DFT results

Q: What does r2SCAN+rVV10 give for Ca3Sb4 (Fdd2)?
A: The density of states at the Fermi energy including spin-orbit interaction is 0.25 per eV per atom.

Task: estimate the DFT (r2SCAN) result for monoclinic Zn$_6$AgPtSr$_2$ (C2/m).
Answer: optical dielectric constant (real part, 633 nm) -11 and imaginary part of the dielectric function at 633 nm 13

Task: estimate the r2SCAN+U result for orthorhombic ZnV$_2$O$_9$P$_2$ (Pnma).
Answer: saturation magnetisation μ_0M_s 0.29 T

Task: estimate the DFT (r2SCAN) result for orthorhombic InAgCu (Ima2).
Answer: electron occupation of the 3d subshell per copper atom 9.8, band center ε_3d − E$_F$ of occupied Cu states -3.15 eV, electron occupation of the 4d subshell per silver atom 9.8, band center ε_4d − E$_F$ of occupied Ag states -5.22 eV, electron occupation of the 5s subshell per indium atom 1.3 and band center ε_5s − E$_F$ of occupied In states -5.95 eV

Task: estimate the r2SCAN+U result for TlPuO(AsO4) (C2/c).
Answer: site-projected magnetic moment of Pu 3.48 Bohr magnetons

Task: estimate the hybrid DFT (HSE06) result for tetragonal HfBaLi$_2$S$_4$ (I$\bar{4}$2m).
Answer: theoretical electronic band gap 3.87 eV

Task: estimate the hybrid DFT (HSE06) result for rhombohedral RhBa$_3$KO$_6$ (R$\bar{3}$c).
Answer: theoretical minimum direct band gap 1.33 eV

Task: estimate the DFT (r2SCAN) result for SrLaMgTaO6 (F-43m).
Answer: energy separation between the two highest valence bands 0.00 eV

Q: What does DFT (r2SCAN) give for tetragonal Cu$_3$PtCa$_2$Ge$_4$ (P$\bar{4}$m2)?
A: The R(450 nm) is 34 %, the R(550 nm) is 63 %, the R(633 nm) is 71 % and the R(650 nm) is 72 %.

Task: estimate the DFT (r2SCAN) result for monoclinic AgLa$_2$Si (P2$_1$/m).
Answer: bulk modulus 56 GPa

Q: What does r2SCAN+rVV10 give for C4H4AgF4N2NbO (Cmce)?
A: The magnetic moment per atom is 0.00 μB/atom.

Q: What does r2SCAN+rVV10 give for C13H13FO4S (P-1)?
A: The hole effective mass at 4° from the a axis is 3.1 mₑ and the hole effective mass m$_h$* at 8° from [001] is 14 mₑ.